Compound; Symmetry; Functional; Result
BaCuAlSi2; I-4m2; PET-MAD-S 1.6 (machine-learned potential); formation energy per atom -0.34 eV atom⁻¹
Pd₂Si; P31m; rMS-RPBEl; DOS within ~0.4 eV of EF 0.218 states/eV per atom